PET-OMAD-S (machine-learned potential) gives Hf3TiN in Amm2 (remark: doubtful: the cell and its end members may not have kept one structure) a mixing energy relative to Ti4N and Hf4N in the Cmmm structure of 20.03 meV per atom.

r²SCAN-L gives Hf2Ti2N in Cmmm, No. 65 (remark: doubtful: it includes the strain energy of another functional's geometry) a mixing energy relative to Ti4N and Hf4N in the Cmmm structure of 6.136 meV per atom.